A neutral Cu monovacancy ($\mathrm{V_{Cu}}$) in L21 HfCu$_{2}$Al (pure-element reservoirs, 32-atom supercell) was studied in r2SCAN+SOC (remark: doubtful: it includes the strain energy of another functional's geometry), where its formation energy E$_{f}$ equals 0.66 eV.

A neutral native Ba interstitial ($\mathrm{Ba_{i}}$) in ordered Ba$_{0.5}$Sr$_{0.5}$Mg$_{2}$ (F$\bar{4}$3m, no. 216) (pure-element reservoirs, 24-atom supercell) was studied in PBEsol, where its formation energy E$_{f}$ equals 2.20 eV.

Neutral antisite In on the As sublattice ($\mathrm{In_{As}}$) (site 2 of 2) in InGaPAs (P2, no. 3) (pure-element reservoirs, 24-atom supercell) was studied in LDA (remark: doubtful: it includes the strain energy of another functional's geometry), where its formation energy E$_{f}$ equals 1.79 eV.

Within PBEsol, neutral antisite Y on the Ga sublattice ($\mathrm{Y_{Ga}}$) in Y$_{2}$GaSi$_{2}$ (P4/mbm, no. 127) (pure-element reservoirs, 30-atom supercell) (remark: doubtful) is found to have a formation energy E$_{f}$ of 0.38 eV.

Within PBEsol, a neutral Ge vacancy in GeSiO4 (P-421m) (24-atom cell, from the pure elements) is found to have a formation energy E$_{f}$ of 10.96 eV.

A neutral Ag-on-Sb antisite in LiAg2SbS4 (I-4) (32-atom cell, from the pure elements) was studied in PBEsol, where its formation energy E$_{f}$ equals 2.86 eV.

A neutral Po vacancy (5-fold site) in CaLu2Po4 (P2/m) (28-atom cell, from the pure elements) was studied in PET-MAD-S 1.6 (machine-learned potential), where its formation energy E$_{f}$ equals 4.13 eV.

A neutral Sn-on-Na antisite (site 2 of 2) in Na2CdSnCl6 (R3) (30-atom cell, from the pure elements) was studied in MACE-MPA-0+D3(BJ) (machine-learned potential), where its formation energy E$_{f}$ equals 2.82 eV.

Neutral antisite Sc on the Al sublattice ($\mathrm{Sc_{Al}}$) (next to 6 Al and 8 Sc) in Sc$_{4}$IrAl$_{3}$ (Pmmm, no. 47) (pure-element reservoirs, 32-atom supercell) was studied in HSE06 (remark: doubtful: it includes the strain energy of another functional's geometry), where its formation energy E$_{f}$ equals 1.55 eV.

A neutral Ir interstitial in IrAl5 (I4/mcm) (48-atom cell, Al-rich) was studied in r2SCAN+SOC (remark: doubtful: it includes the strain energy of another functional's geometry), where its formation energy E$_{f}$ equals 1.53 eV.

Within HSE06, a neutral F monovacancy ($\mathrm{V_{F}}$) in NaHF$_{2}$ (Pnnm, no. 58) (pure-element reservoirs, 32-atom supercell) (remark: doubtful: it includes the strain energy of another functional's geometry) is found to have a formation energy E$_{f}$ of 6.61 eV.

A neutral O monovacancy ($\mathrm{V_{O}}$) (site 4 of 8) in Mg$_{3}$Ga$_{2}$GeO$_{8}$ (Cm, no. 8) (pure-element reservoirs, 28-atom supercell) was studied in HSE06 (remark: doubtful: it includes the strain energy of another functional's geometry), where its formation energy E$_{f}$ equals 5.86 eV.

A neutral Sn monovacancy ($\mathrm{V_{Sn}}$) (site 3 of 4) in AuCu$_{5}$Sn$_{4}$Bi$_{2}$ (P3m1, no. 156) (pure-element reservoirs, 36-atom supercell) was studied in HSE06 (remark: doubtful: it includes the strain energy of another functional's geometry), where its formation energy E$_{f}$ equals 1.27 eV.

A neutral W vacancy (site 1 of 2) in Ti2W3N5 (P-6m2) (40-atom cell, from the pure elements) was studied in LDA (remark: doubtful: it includes the strain energy of another functional's geometry), where its formation energy E$_{f}$ equals 3.42 eV.

Within HSE06, a neutral interstitial H atom ($\mathrm{H_{i}}$) in Zr$_{3}$AlO (Cmcm, no. 63) (pure-element reservoirs, 30-atom supercell) (remark: doubtful: it includes the strain energy of another functional's geometry) is found to have a formation energy E$_{f}$ of -0.60 eV.

A neutral interstitial B atom ($\mathrm{B_{i}}$) in Mg$_{2}$IrCu$_{3}$ (R$\bar{3}$m, no. 166) (pure-element reservoirs, 24-atom supercell) was studied in mBEEF (remark: doubtful: it includes the strain energy of another functional's geometry), where its formation energy E$_{f}$ equals 1.16 eV.